First-principles data

1. Al4AsGaP4 in #44, (010) slab, 9.7 Å film: r²SCAN EA 4.40 eV
2. Al5Ni2 in #15, (001) slab, 16.5 Å film: HSE03 E_vac − E_F 4.42 eV
3. Ga3InSe4 in #186: r2SCAN+D4 theoretical maximum bandgap in the neighbourhood of the Fermi energy 1.188 eV, theoretical energy separation between the highest filled and lowest empty states 1.188 eV
4. L12 PdCu3 in Pm-3m, Y substituting for Pd, 1 in 8: TM N(E) within ~0.4 eV of E_F 0.361 states/eV per atom
5. LaCoC2 in Cc, (010) surface, 8.1 Å film: r²SCAN EA 2.82 eV
6. TiMo7 in R-3m, neutral Ti vacancy, 32-atom cell: r2SCAN+SOC N(E) within ~0.4 eV of E_F 0.631 states/eV per atom
7. Se3TaTl in #62, (001) slab, 7.4 Å film: r²SCAN γ_surf 0.13 J/m^2
8. Bi2HgSn2 in #2, (001) slab, 11.5 Å film: r²SCAN N(E) within ~0.2 eV of E_F 0.529 states/eV per atom
9. B5In2N7 in #8, Al_B (site 4 of 5), 1 in 15: r²SCAN a-axis length 14.19 Å, unit-cell parameter b 2.730 Å, cell parameter along the c axis 6.716 Å, average nearest-neighbor distance at the 4-coordinate dopant site 1.846 Å, volumetric strain based on volume per atom 3.039 %
10. AsMn2PPt10 in #139: GGA-PBEsol bulk modulus B 233 GPa
11. Al2N6ScY3 in #12: LDA (remark: doubtful: it includes the strain energy of another functional's geometry) heat of formation -1.96 eV/atom
12. Rh2In9 in P21/c: HSE N(E) within ~0.4 eV of E_F 0.253 states/eV per atom
13. MoNb2W2 in #42, (110) slab, 5.2 Å film: GGA-PBEsol E_vac − E_F 4.11 eV
14. AgPt3Sr12 in #148: MACE-MPA-0 (machine-learned potential) heat of formation -0.44 eV/atom
15. InLaZn in #186, Hg_In, 1 in 8: HSE (remark: doubtful: it includes the strain energy of another functional's geometry) ΔE_sub 0.44 eV
16. I6In2RbY in #146, V_In[0] (site 2 of 2), 30-atom cell: r²SCAN average outward movement of the atoms coordinating the defect site 0.078 Å, greatest distance moved by any host atom 2.538 Å
17. L12 Ni3Pt, (111) slab, 8.3 Å film: r²SCAN N(E) within ~0.2 eV of E_F 0.919 states/eV per atom, spin polarization near the Fermi level -75.98 %, maximum atom-resolved spin moment 0.941 Bohr magnetons, orbital magnetic moment of the most magnetic element 0.039 Bohr magnetons
18. beta-gallium(II) sulfide in #194, Ge_S, 1 in 16: r2SCAN+D3(BJ) ΔE_sub 3.60 eV
19. AuCdKS2 in #13, (010) slab, 21.4 Å film: PET-OMat-S (machine-learned potential) γ_surf 0.38 J/m^2
20. GeO6Ti2 in #136, Sb_Ti, 1 in 8: HSE (remark: doubtful) net magnetic moment of the simulation cell (spin only) 1 Bohr magnetons
21. barium titanate (BaTiO3) in #11, (001) slab, 12.6 Å film: HISS theoretical minimum vertical band gap 6.024 eV; vs expt.: bulk BaTiO3 (tetragonal, P4mm): smallest direct gap = 3.05 eV (single crystal, 298 K, from k^2 extrapolation, optical absorption edge)
22. Pd3Si4Sr2Zn in #21, Pb_Si (site 3 of 3), 1 in 12: r²SCAN ΔE_sub 0.18 eV
23. BaGd2O5Pd in #127, (101) slab, 4.4 Å film: HSE E_vac − E_VBM 4.72 eV
24. Cu5Ni3 in #65: EAM (force field) bulk modulus B 129 GPa